DFT results

(111) surface of silicon with every outermost atom terminated by a single hydrogen atom, etch step (*Si)SiHF2 + HCl(g) → *SiH + SiHClF2(g) (HCl breaking the last Si-Si back bond), 1.15 nm² cell by r²SCAN+rVV10 (remark: its k-points omit Γ, so the gap may be too wide) → highest occupied orbital energy of the initial slab on the absolute vacuum scale -5.31 eV, vacuum-aligned LUMO level of the starting slab -3.87 eV, highest occupied energy level of the slab relative to vacuum after the reaction step and removal of any gaseous product -5.05 eV
amorphous InGaZnO4 surface with 6.9 OH groups per square nanometer, reaction OH* + N2H4 → NHNH2* + H2O (surface group's replacement), 1.16 nm² cell by r²SCAN+rVV10 (remark: one patch of a glass that a learned potential made) → top of the slab's occupied states referenced to vacuum before the step -5.86 eV, E_LUMO − E_vac of the slab before reaction -3.99 eV, Δμ_z per cell at the TS relative to the surface before reaction (z along the outward normal) 0.50 e Å
fluorinated monoclinic ZrO2(-111), with 18.0 F per nm², etch step *ZrF4 + *O + HF(g) + HF(g) → *ZrF4-F + *O-H + HF(g) (HF splitting its H-F bond over ZrF4 and O, with a second HF as the proton's relay), at a site with one Zr that starts bonded to O at 1.97, O at 1.99, O at 2.24, F at 2.02, F at 2.07, F at 2.16 and F at 2.36 Å, 1.33 nm² cell by r²SCAN+rVV10 (remark: the surface is metastable, as it has a lower form) → highest occupied orbital energy of the initial slab on the absolute vacuum scale -9.62 eV, vacuum-aligned LUMO level of the starting slab -4.91 eV, transition-state shift in the cell's outward dipole moment, referenced to the surface before the step -0.05 e Å
O-modified H:Si0.5Ge0.5(100)-(2×1) (1.6 O adsorbed per nm², initially one H per dimer atom), 1.23 nm² cell by r²SCAN+rVV10 (remark: a rebuilt layer, which a real surface needn't reach; one random arrangement of the alloy; this method missed its lab check on level shifts) → E_v of the slab relative to E_vac -5.11 eV, vacuum-aligned CBM energy of the slab -3.54 eV